rhombohedral tantalum tungsten molybdenum arsenide TaWMoAs<sub>3</sub> (No. 146); r2SCAN; electronic DOS in a window of about ±0.2 eV centered on the Fermi energy: 0.570 states/eV per atom; polarization-averaged intraband plasma energy: 4.385 eV; intraband plasma frequency ω<sub>p</sub> (E ∥ ab): 3.773 eV; unscreened plasma frequency along c: 5.404 eV; ρ × λ (directional average): 12.25 10⁻¹⁶ Ω m²; resistivity–mean free path product in the basal plane: 14.94 10⁻¹⁶ Ω m²
MgCo4Te2Se3 (P1); AM05; electronic DOS in a window of about ±0.2 eV centered on the Fermi energy: 0.851 states/eV per atom; spin polarization near E<sub>F</sub>: 0.20 %; highest spin moment of any atom: 0.481 μB